Computed values

formula & system & functional & remark & ²⁷Al isotropic hyperfine coupling constant [MHz] & b(²⁷Al) = (A$_{∥}$ − A$_{iso}$)/2 [MHz] \\
\hline
w-AlN & Ti$_{\mathrm{Al}}$-Zr$_{\mathrm{Al}}$ associate, charge -1, spin 1/2, about Cs symmetry, nucleus: Al with 4 N at 1.84 to 1.90 Å, 3.27 Å from the atom with the most spin, mean of 2 alike & HSE & the ground state is unsure; the isotropic part lacks core polarization & 16.2 & 1.02 \\